Computed values

1. perovskite CaTiO3 with 6 Nd for Ca and 6 Al for Ti in 8 formula units, one quasi-random cell, stress-free, space group Pm: r2SCAN+rVV10 (remark: not checked against measurements; 4f levels left out) VBM O fraction 0.95, fraction of Ti character at the bottom of the conduction band 0.83, fraction of O character at the bottom of the conduction band 0.15
2. periodic stack of TiO₂ and SnO₂ (101) layers sharing one rutile lattice, 3 cation layers alternating with 1, unstressed Pc phase: r2SCAN+rVV10 (remark: not checked against measurements; the rutile cell can't hold a distortion that may lower it) VBM O fraction 0.98, fraction of Ti character at the bottom of the conduction band 0.96
3. rutile TiO₂ with 1 Ti replaced by Pb and 2 O by F in a supercell of 16 formula units, lowest-energy configuration found, zero stress, space group C2: r2SCAN+rVV10 (remark: not checked against measurements; the rutile cell can't hold a distortion that may lower it) VBM O fraction 0.42, VBM Pb fraction 0.34, VBM Ti fraction 0.23, fraction of Ti character at the bottom of the conduction band 0.95, fraction of O character at the bottom of the conduction band 0.05
4. anatase-type TiO₂–GeO₂ superlattice with (100) stacking, 2 and 2 cation planes in turn, stress-free, space group Pmna: r2SCAN+rVV10 (remark: not checked against measurements) VBM O fraction 0.98, fraction of Ti character at the bottom of the conduction band 0.56, fraction of O character at the bottom of the conduction band 0.25, fraction of Ge character at the bottom of the conduction band 0.19